TaHfC2 (R-3m, rhombohedral)
functional: r2SCAN, from the Fermi surface
average unscreened plasma frequency: 5.11 eV

CdAu3 (Pm-3m, cubic)
functional: r2SCAN, from the Fermi surface
average unscreened plasma frequency: 8.56 eV

Rh4Si3As (Pm, monoclinic)
functional: r2SCAN, from the Fermi surface
average unscreened plasma frequency: 3.40 eV

Ni2Hf (I4/mmm, tetragonal)
functional: r2SCAN, from the Fermi surface
average unscreened plasma frequency: 4.68 eV

In2Ba2Sb3 (C2/m, monoclinic)
functional: r2SCAN, from the Fermi surface
average unscreened plasma frequency: 1.42 eV

Zn2Y2Te (P-6m2, hexagonal)
functional: r2SCAN+rVV10, from the Fermi surface
average unscreened plasma frequency: 2.90 eV

InNi2Ca2 (Cmmm, orthorhombic)
functional: r2SCAN, from the Fermi surface
average unscreened plasma frequency: 4.46 eV

ZnV3 (Pm-3n, cubic)
functional: r2SCAN, from the Fermi surface
average unscreened plasma frequency: 2.53 eV

C15 Laves phase Pt2Ba
functional: r2SCAN, from the Fermi surface
average unscreened plasma frequency: 3.40 eV

ScZr3N4 (R-3m)
functional: r2SCAN, from the Fermi surface
average unscreened plasma frequency: 6.66 eV

SbTe2 (P-3m1, trigonal)
functional: r2SCAN, from the Fermi surface
average unscreened plasma frequency: 7.36 eV

Bi2Zr (I4/mmm, tetragonal)
functional: r2SCAN+rVV10, from the Fermi surface
average unscreened plasma frequency: 5.85 eV

Ir4YCa2Ge4 (I-42m, tetragonal)
functional: r2SCAN, from the Fermi surface
average unscreened plasma frequency: 2.58 eV

Pt2AuZn (P4/mmm)
functional: r2SCAN, from the Fermi surface
average unscreened plasma frequency: 7.42 eV

Ti5Ba2O9 (P4/mmm, tetragonal)
functional: r2SCAN+rVV10, from the Fermi surface
average unscreened plasma frequency: 1.35 eV

HfLiSe2 (P-3m1, trigonal)
functional: r2SCAN, from the Fermi surface
average unscreened plasma frequency: 4.28 eV